[PBE0-D3(BJ)//ωB97X-D3(BJ)] cleavage of the ZnCl–OH bond in gas-phase ZnCl(OH) (remark: not checked against measurements): BDE at 0 K = 3.97 eV
[ωB97M-V//ωB97X-D3(BJ)] cleavage of the GaF₃–CO bond in gas-phase GaF₃(CO) (remark: not checked against measurements): BDE at 0 K = 0.48 eV